Within LAK, PdPb4 [Ccce, No. 68] (remark: doubtful: it includes the strain energy of another functional's geometry) is found to have an energy of formation of -0.04 eV per atom.

Within MACE-MPA-0 (machine-learned potential), YScAlInN4 [Pm, No. 6] (2 + 2 superlattice) is found to have a volume of 12.5 Å³ per atom.